Computed values

TiTaNb₂C₄ (space group P4/mmm) by r²SCAN => K0 309 GPa
TaRuNiAl (space group P4mm) by MACE-MPA-0 (machine-learned potential) (remark: doubtful: it relaxed to a cell whose proportions differ from the given one's by over 8%) => ΔEf -0.50 eV atom⁻¹
AgCoO2 (space group P63/mmc), on the lattice of AgInO2 by PBEsol (remark: doubtful: the gap is so narrow that the bands may be crossed or inverted) => calculated direct gap Eg,dir 0.362 eV
IrO2 (space group P42/mnm), at 3 GPa by RPBE => DOS near EF (about ±0.2 eV) 0.506 states/eV per atom